First-principles data

1. α-Al2O3 (R-3c), Si on Al's site next to a vacancy of Al, charge +1, spin 3/2, about C3 symmetry: r²SCAN on HSE06 geometries (remark: the ground state is unsure) N↑ − N↓ summed over all Al atoms -0.04 electrons, N↑ − N↓ summed over all O atoms 3.04 electrons, N↑ − N↓ summed over all Si atoms 0.00 electrons